Simulation summary

We ran SevenNet-l3i5 (machine-learned potential) on Zr2TaNb2VN2 (I4mm, No. 107) and found that its shear modulus (Hill average) is 61.83 GPa, its Young's modulus (Hill average) is 167.8 GPa, its highest zone-centre vibration of the computed cell is 641.6 cm⁻¹, its energy of mixing from ZrTaNbN and ZrNbVN in the P4mm structure is 8.393 meV/atom, its Poisson's ratio (Hill average) is 0.357 and its longitudinal speed of sound in a polycrystal is 5.678 km/s.
When Zr10Ga6C (P-31m, No. 162) is calculated with PET-OMAD-S (machine-learned potential), the formation energy is -0.7 eV per atom.
We ran r2SCAN on LaNiO3 (R-3c) and found that its density of states within about 0.4 eV of the Fermi level is 0.276 states/eV per atom.
We ran r2SCAN on a Cd-for-Al substitution (site 1 of 2) in Zn3Al2Se6 (R3, No. 146) (on 1 of 8 sublattice sites) and found that its lattice constant a is 6.874 Å, its lattice constant c is 19.39 Å, its mean distance from the doped site to its 4 nearest neighbours is 2.627 Å and its change in volume per atom is 0.395 %.
When a neutral S antisite on the Pt site in PtSTe (P21/m, No. 11) (simulation box of 24 atoms) is calculated with sX-LDA, the density of states within about 0.4 eV of the Fermi level is 0.247 states/eV per atom.
We ran r2SCAN on Pt3Cu4Al (R3m, No. 160) and found that its lattice constant a is 2.722 Å and its lattice constant c is 50.54 Å.
When an As-for-Al substitution (site 2 of 3) in WAl5 (P6322, No. 182) (on 1 of 40 sublattice sites) is calculated with vdW-DF2, the density of states within about 0.4 eV of the Fermi level is 0.225 states/eV per atom.
When a (0001) thin film of Ir4Co (t_film ≈ 11 Å, surface ∥ parent {111}_cubic, outermost Ir → Ru) is calculated with r2SCAN, the work function is 5.2 eV.
When BiSbSe2Te (R3m, No. 160) is calculated with PET-OMat-S+D3(BJ) (machine-learned potential), the shear modulus (Hill average) is 17.83 GPa, the Young's modulus (Hill average) is 45.33 GPa, the elastic constant C11 is 65.98 GPa, the elastic constant C12 is 20.95 GPa, the elastic constant C13 is 23.84 GPa and the elastic constant C33 is 37.74 GPa.
When the (0001) surface of AuAl (P63/mcm) (9.5 Å film) is calculated with HSEsol, the theoretical band gap is 0.0 eV. Experiment gives bulk AuAl (monoclinic B31, P21/m) a band gap of 0 eV (metallic, no gap).
We ran rev-vdW-DF2 on an YSeO3F(010) slab (P21/m, No. 11) (7.0 Å slab) and found that its ionization potential is 6.8 eV.
We ran PET-OMat-S (machine-learned potential) on Au5Sn (C2/m, No. 12) and found that its formation energy is -0.1 eV per atom. Measurements on Au5Sn (ζ′, hcp, R32) find a formation enthalpy of -34.8 kJ/mol.